The N-Mg pair (N_P–Mg_In) in zinc-blende InP (in its lowest form at each charge) was studied in DD-r²SCAN, where its relaxation volume for q = -1, EF at the VBM equals -29.3 Å³, its relaxation volume at charge -1, Fermi level at the bottom of the conduction band equals -43.4 Å³, its linear strain dependence of the formation energy under in-plane biaxial tension on (001), defect charge -1, Fermi level pinned at the valence band edge equals 118 meV/%, its rate of change of the formation energy with uniaxial-stress tensile strain along [110], q = -1, Fermi energy at the valence band edge, lowest value over orientations equals 57 meV/% and its maximum strain derivative of the defect formation energy over orientations, uniaxial tension along [110], charge state -1, Fermi level at the VBM equals 60 meV/%.